{"compound": "NiAs-type MgTe", "space_group": "P63/mmc", "method": "SevenNet-0 (machine-learned potential)", "formation energy from the elements [eV per atom]": -0.81, "measured": "MgTe (wurtzite, P63mc): formation enthalpy = -209.2 kJ/mol (298 K)"}
{"compound": "monoclinic AuGeTe4", "space_group": "C2/m, #12", "system": "+1.2% biaxial strain in the (010) plane", "method": "MACE-MPA-0 (machine-learned potential)", "remark": "without LO-TO splitting", "highest Γ-point phonon frequency [1/cm]": 155}
{"compound": "Ga2Al2NSb3", "space_group": "R3m", "method": "GGA-PBEsol", "volume per atom [A^3/atom]": 24.3}
{"compound": "cubic ScCu4In", "space_group": "F-43m, #216", "system": "+2.4% uniaxial strain along [001]", "method": "r²SCAN", "volumetric mass density [g/cm^3]": 7.891, "average nearest-neighbour interatomic distance [Å]": 2.603, "min. In–1NN distance [Å]": 2.892, "maximum first-shell bond length around indium [Å]": 3.048, "mean strain normal to the load axis [%]": -0.699}